Computed values

formula, symmetry, case, functional, remark, formation energy from competing phases (BEEF-vdW) [meV per atom]
C2Ta2Zr, R-3m, compare: mixture, BEEF-vdW against the same mixture relaxed again, -, -9
AlB3C3, Pnma, compare: mixture, BEEF-vdW against the same mixture relaxed again, -, 80
Al4C4Si, P63mc, compare: mixture, BEEF-vdW against the same mixture relaxed again, -, 142
S6Sn, P-1, compare: mixture, BEEF-vdW against the same mixture, relaxed again to a c axis 8% longer than its try's, 19